Simulation summary

According to r²SCAN, Pt3AgCu4 [Pmm2] (-3% uniaxial strain along [010]) has a distance from Cu to its farthest first-shell neighbor of 2.905 Å and an average lateral strain of 1.305 %. According to r²SCAN, La3Cu intermetallic [Pnma, orthorhombic] (biaxially strained by -0.75% in the (001) plane) has a distance from Cu to its farthest first-shell neighbor of 3.040 Å and a lattice strain perpendicular to the (001) planes of 0.805 %.